Computed values

According to HSE06, Pt on Si's site next to interstitial O in diamond cubic Si (space group Fd-3m) (charge +1, spin 1/2, about Cs symmetry, nucleus: Si with 4 Si at 2.35 to 2.36 Å, 5.84 Å from the atom with the most spin, mean of 2 alike) (remark: probably depends on the cell's size; the isotropic part lacks core polarization) has an isotropic ²⁹Si hyperfine parameter A_iso of -9.19 MHz and an A_dip(²⁹Si) (A∥ = A_iso + 2A_dip) of -3.35 MHz.